Simulation summary

r²SCAN run on La1 Na1 O6 Sn2 (R3) (remark: doubtful) finished: E_f = -2.3 eV per atom
GGA-PBEsol run on O2 Pb1 (I4/m) finished: theoretical smallest direct gap = 0.554 eV
MS-B86bl run on L12 Fe3Ga finished: total magnetic moment per atom = 1.8 μ_B/atom
GGA-PBEsol run on Cu1 Ga1 Sn1 Te4 (I-4) finished: atomic volume = 30 Å³ per atom
r2SCAN+rVV10 run on Au1 Mo1 Pt1 Ta1 (Pmmm) finished: N(E) within ~0.2 eV of E_F = 0.846 states/eV per atom, average v_F = 3.632 10⁵ m/s
GGA-PBEsol run on Ta3CrMo2Co3Pt3 (P-1) finished: compression modulus = 264 GPa
r2SCAN+rVV10 run on Hf1 Pt1 S3 Te1 (P3m1) finished: atomic volume = 23 Å³ per atom
r²SCAN run on MgGaAlSe2STe (P1) finished: E_f = -1.0 eV per atom
r²SCAN run on NbWRhAl (P4mm) finished: atomic volume = 16 Å³ per atom
PET-MAD-S 1.6+D3(BJ) (machine-learned potential) run on YFCl2 (P63/mmc) (remark: without LO-TO splitting) finished: maximum zone-center phonon frequency (no LO-TO splitting) = 397 1/cm
GGA-PBEsol run on Cd2 Hg3 S1 Te4 (R3m) (remark: without LO-TO splitting) finished: maximum zone-center phonon frequency (no LO-TO splitting) = 259 1/cm
GGA-PBEsol run on Sr2AlNbO6 (P4/mmm) finished: elastic Debye temperature θ_D = 660.7 K
GGA-PBEsol run on In1 N6 Sc1 W2 (Pm) finished: atomic volume = 14 Å³ per atom
PBEsol+DMFT run on RhAl2In (I-4m2) finished: largest lasting magnetic moment of any d shell in the paramagnetic regime = 0.075 μ_B, max. instantaneous d moment = 1.133 μ_B, quasiparticle mass enhancement factor m*/m_b = 1.057
vdW-DF2 run on CsLiSO4 (F-43m) finished: modulus of rigidity (Hill average) = 21.77 GPa, E_VRH = 55.40 GPa, C11 = 65.85 GPa, C12 = 28.00 GPa, C44 = 23.90 GPa
MACE-MPA-0 (machine-learned potential) run on Ag1 Al1 S2 (P3m1), under +1.12% shear between [0001] and [11-20] finished: E_strained − E_unstrained = 0.144 meV per atom, shear stress = 0.224 GPa
GGA-PBEsol run on MgPtPdSi (Pmmm) finished: ν_H = 0.378, polycrystalline longitudinal sound velocity = 4.667 km s⁻¹, transverse sound velocity v_t of the polycrystalline aggregate = 2.066 km s⁻¹, elastic Debye temperature θ_D = 285.9 K
HSE06 run on Hf1 In1 Ru2 (P4/mmm) finished: E_f = -0.6 eV per atom
GGA-PBEsol run on Ag1 Cl3 Na2 (Immm), +2% biaxial strain parallel to (001) finished: E_strained − E_unstrained = 2.653 meV per atom, average in-plane normal stress (+ tensile, − compressive) = 0.985 GPa
GGA-PBEsol run on Cl4 Na1 O1 Ta1 (C2), -2.4% (100) biaxial strain, out-of-plane dimension fixed finished: theoretical smallest direct gap = 2.656 eV
rVV10 run on CSe2 (Cmce) (remark: doubtful: two programs disagree under rVV10) finished: min. optical phonon freq. at Γ (imag. as negative) = 32.50 1/cm
DD-RSH-CAM run on S3 Se1 Te1 Zn5 (Imm2) finished: theoretical band gap = 2.4 eV
LDA run on Co1 O2 S1 Si1 (Pmc21), P = 4 GPa finished: largest local spin magnetic moment μ_spin = 0.937 μ_B
GGA-PBEsol run on Cd1 Te2 Zn1 (Pmc21), under +1.5% shear between [100] and [001] (remark: doubtful) finished: static k value = 11
r²SCAN run on Be1 Hg3 S2 Te2 (Cmm2) finished: E_f = -0.3 eV per atom
PET-OMAD-S (machine-learned potential) run on Ge4 Mg2 S2 Se3 Te1 (Cm) finished: E_f = -0.5 eV per atom
r²SCAN run on MgCu2PbTe4 (I-42m) finished: volumetric mass density = 5.846 g/cc, mean distance to the closest neighbouring atom = 2.655 Å, length of lattice vector a = 6.276 Å, unit-cell edge length c = 12.53 Å, average distance from the Pb site to its 4 nearest neighbors = 2.923 Å
MACE-MPA-0 (machine-learned potential) run on TiMo2Al2 (P4/mbm) finished: atomic volume = 15 Å³ per atom
HSE06 run on Br3 Cl1 K1 Pd1 Tl1 (Pm) finished: volumetric mass density = 4.273 g/cc, mean distance to the closest neighbouring atom = 2.663 Å, length of lattice vector a = 7.412 Å, b = 4.366 Å, unit-cell edge length c = 7.513 Å, lattice parameter β (conventional cell) = 92.30 deg
r²SCAN run on C1 Si1 (Imm2), +1.6% biaxial strain parallel to (100) finished: E_strained − E_unstrained = 9.303 meV per atom, average in-plane normal stress (+ tensile, − compressive) = 8.363 GPa
PET-OMAD-S (machine-learned potential) run on TiAgAl (Immm) finished: modulus of rigidity (Hill average) = 48.93 GPa, E_VRH = 127.9 GPa, ν_H = 0.307, polycrystalline longitudinal sound velocity = 5.281 km s⁻¹, transverse sound velocity v_t of the polycrystalline aggregate = 2.788 km s⁻¹, elastic Debye temperature θ_D = 367.8 K
PET-OMat-S (machine-learned potential) run on Ni1 O6 Zn5 (C2/m), under +1.5% shear between [100] and [010] finished: E_strained − E_unstrained = 0.453 meV per atom, shear stress = 0.984 GPa